Computed values

formula  space group  method  conduction-band effective mass at 6° from the normal to the (001) plane [mₑ]  b-axis electron effective mass [mₑ]  me* (6° from [100]) [mₑ]
LiSeH·H2O  C2/m, No. 12  r²SCAN+rVV10  0.29  0.49  0.56